Simulation summary

ferroelectric LiNbO3 (R3c) (+2.25% shear strain between [1-100] and [0001]) was studied in GGA-PBE (remark: doubtful), where its electron effective mass m* equals 1.42 m₀.
In2AlN3 (P-3m1) (-1.2% uniaxial strain along [11-20]) was studied in GGA-PBE, where its electron effective mass m* equals 0.14 m₀.